When $\mathrm{Sb_{S}}$ in galena (lead sulphide) [Fm-3m, cubic] (1 of 16 replaced) is calculated with DFT (PBE), the a-axis lattice constant is 6.032 Å, the average distance from the dopant site to its 6 nearest neighbors is 3.100 Å and the relative variation of the volume per atom is 1.207 %.
When $\mathrm{V_{Zn}}^{0}$ (site 2 of 2) in Zn$_{3}$SiGe$_{2}$N$_{6}$ [C2/m, monoclinic] (cell size N$_{atoms}$ = 36) is calculated with HSE06 hybrid DFT, the calculated largest energy gap near the Fermi level is 2.777 eV and the calculated HOMO-LUMO gap is 0.000 eV.
We ran DFT-LDA on $\mathrm{V_{Ge}}^{0}$ (site 5 of 9) in ordered Sn$_{0.1}$Ge$_{0.9}$ [Cm, monoclinic] (Sn-rich environment, 30 atoms per supercell) (remark: doubtful: it includes the strain energy of another functional's geometry) and found that its energy of formation is 2.89 eV.
We ran PBE+D3(BJ) on a 2D sheet of MoSTe [P-3m1, trigonal] (1-layer) and found that its cleavage energy is 0.58 J m⁻².